DFT results

GaAs (F-43m) with Zn on 3.7% of the Ga sites (8.1×10²⁰ cm⁻³), periodic array of neutral dopants, at the undoped r2SCAN lattice, site symmetry -43m by r2SCAN (remark: not checked against measurements) -> average Zn nearest-neighbor distance 2.431 Å, shift of Zn away from its nominal lattice site 0.00 Å, mean bond distance between the atom to be replaced and its first neighbours in the perfect host crystal 2.454 Å